Simulation summary

Task: estimate the PBEsol result for ErRuAuSn in #119.
Answer: density 12.97 g cm⁻³, average nearest-neighbor distance 2.902 Å, mean nearest-neighbour (NN) distance of gold for a coordination number of 8 2.902 Å and mean nearest-neighbour (NN) distance of ruthenium for a coordination number of 8 2.902 Å

Q: What does r2SCAN+rVV10 give for Rb substituting for Cs in Cs2NaFeBr6 in I4/mmm (1 in 6) (remark: not the ground state)?
A: The total magnetic moment per cell is 15 Bohr magnetons and the largest local magnetic moment (spin contribution) is 4.003 Bohr magnetons.

Task: estimate the PBEsol result for the (001) surface of orthorhombic LaYO3 in Pnma (8.8 Å film).
Answer: ionization potential (IP) 5.18 eV

Experimentally, undoped CdSnP2 (I-42d) has a band gap of 1.14 eV.
Q: What does PBEsol give for sodium replacing cadmium (NaCd) in CdSnP$_{2}$ chalcopyrite (1 in 10)?
A: The theoretical largest spacing between adjacent energy levels near the Fermi level is 0.438 eV and the theoretical HOMO-LUMO gap is 0.000 eV.

Task: estimate the HSE06 result for Zn$_{2}$CdHg$_{4}$STe$_{6}$ in #8.
Answer: mixing enthalpy with respect to Cm Cd$_{3}$Hg$_{4}$STe$_{6}$ and Cm Zn$_{3}$Hg$_{4}$STe$_{6}$ 5.621 meV atom⁻¹

Q: What does HSE06 give for S substituting for O in Cs2OsO2F4 in I4/mmm (1 in 8)?
A: The theoretical largest spacing between adjacent energy levels near the Fermi level is 2.533 eV and the theoretical HOMO-LUMO gap is 2.533 eV.

Q: What does HSE12 give for a (110)-oriented chalcopyrite ZnSnN$_{2}$ surface (5.0 Å film)?
A: The theoretical bandgap energy is 1.83 eV.

Task: estimate the HSE06 result for a (100)-oriented YbMn$_{2}$Ge$_{2}$ surface in #139 (5.8 Å film).
Answer: magnetization M 1.39 μ_B/atom